Calculated properties

Q: What does DFT (LDA) give for an isolated sheet of magnesium bromide (MgBr2)?
A: The mean electron effective mass is 0.38 electron masses.

Q: What does DFT-PBEsol give for Sc4InBN6 (Cm)?
A: The mean electron effective mass is 0.64 electron masses.

Q: What does DFT-PBE give for Li2TaSbO6 (P4/m)?
A: The mean electron effective mass is 0.35 electron masses.

Q: What does r²SCAN+rVV10 give for SnSiO4 (Cmmm) (+0.5% biaxial strain in the (010) plane)?
A: The mean electron effective mass is 0.29 electron masses.